Task: estimate the an optimally tuned hybrid (PBE-based) result for NaBeAs [#129].
Answer: tuned fraction of short-range exact exchange 28.4 % and Wannier function spread (tuning orbital) 3.08 Å²

Task: estimate the DFT (r2SCAN) result for Rb2Ni5Se5 [Immm].
Answer: atomic volume 22.2 Å^3/atom

Q: What does r²SCAN+rVV10 give for CaSnSe$_{2}$ [#166]?
A: The ρ$_{calc}$ is 4.91 g/cm^3, the formation energy with respect to competing phases is 73 meV per atom and the cohesive energy per atom is 4.11 eV/atom.

Q: What does r²SCAN+U give for MgTi$_{2}$O$_{4}$ [#88]?
A: The net magnetization is 0.00 μ_B/atom.

Task: estimate the DFT (r2SCAN) result for pyrite-type NiSe2 [Pa-3] (no spin).
Answer: bulk elastic modulus 78 GPa

Task: estimate the DFT (r2SCAN) result for YMnAl [R-3m].
Answer: atomic volume 20.2 Å^3/atom

Q: What does DFT (r2SCAN) give for Sc$_{2}$O$_{2}$Se [#164]?
A: The formation energy per atom is -3.22 eV/atom.

Task: estimate the DFT (r2SCAN) result for Y2PtGe6 [Cm].
Answer: formation energy per atom -0.58 eV/atom

Q: What does r²SCAN+U give for CrB2O4 [I-4]?
A: The ρ$_{calc}$ is 3.77 g/cm^3 and the formation energy with respect to competing phases is 111 meV per atom.

Q: What does r²SCAN+rVV10 give for SnGe$_{5}$Te$_{3}$ [#156]?
A: The calculated energy gap is 0.00 eV.

Task: estimate the DFT (r2SCAN) result for Co$_{3}$VSe$_{4}$ [#215].
Answer: atomic volume 21.6 Å^3/atom

Task: estimate the r²SCAN+rVV10 result for MgNiO$_{2}$ [#123].
Answer: net magnetization 0.00 μ_B/atom

Task: estimate the DFT (r2SCAN) result for Ca2TeSe [P63/mmc].
Answer: ρ$_{calc}$ 4.06 g/cm^3, formation energy with respect to competing phases 34 meV per atom and cohesive energy per atom 4.33 eV/atom

Task: estimate the r²SCAN with spin-orbit coupling result for SrZnNF [#129].
Answer: VBM spin splitting (r2SCAN) 0.000 meV, Rashba spin-orbit coupling strength at the top of the valence band in r2SCAN 0.00 eV Å, r2SCAN spin splitting at the conduction band minimum 0.000 meV, Rashba parameter at the conduction band minimum (r2SCAN) 0.00 eV Å and ΔE$_{valley}$ (VBM, r2SCAN) 0.000 meV

Q: What does r²SCAN+rVV10 give for PbSn2F6 [P1]?
A: The calculated energy gap is 3.54 eV.

Task: estimate the DFT (r2SCAN) result for PrMgCu$_{2}$ [#166].
Answer: formation energy per atom -0.14 eV/atom

Q: What does DFT (PBE) give for Na$_{3}$MnAsCl$_{2}$ [#129]?
A: The net magnetization is 0.00 μ_B/atom.

Q: What does DFT (r2SCAN) give for UON [#129]?
A: The maximum on-site magnetic moment is 0.96 μ_B, the saturation magnetization is 0.31 T and the energy of the lowest non-ferromagnetic order relative to the ferromagnetic state is 26 meV per magnetic atom.

Task: estimate the DFT (PBEsol) result for Pd2P2O7 [C2/m].
Answer: ρ$_{calc}$ 3.88 g/cm^3

Task: estimate the DFT (r2SCAN) result for ordered Hf$_{0.2}$Ti$_{0.8}$P [#166].
Answer: formation energy per atom -1.30 eV/atom

Q: What does DFT (r2SCAN) give for K2OsTaO6 [P63/mmc]?
A: The atomic volume is 12.9 Å^3/atom.

Q: What does DFT (r2SCAN) give for Li$_{2}$Cu$_{5}$S$_{5}$ [#156]?
A: The formation energy per atom is -0.54 eV/atom.

Task: estimate the r²SCAN+U fit to orders, mean field result for hexagonal SrMnO$_{3}$ [#194] (transition: Néel).
Answer: MFA antiferromagnetic transition temperature T_N by energy-mapping analysis 261 K

Q: What does hybrid DFT (HSE06) give for AlHTe [Pmn21]?
A: The net magnetization is 0.00 μ_B/atom.